First-principles data

We ran GGA-PBEsol on Ta3Ti3C4N2 in P4mm, no. 99 and found that its lowest optical phonon at the zone centre (negative if imaginary) is 87.87 cm⁻¹. When Ag5Ti in P4/mmm, no. 123 (constrained to the HfAg5 lattice) is calculated with HSE06 hybrid DFT, the lowest optical phonon at the zone centre (negative if imaginary) is -50.80 cm⁻¹.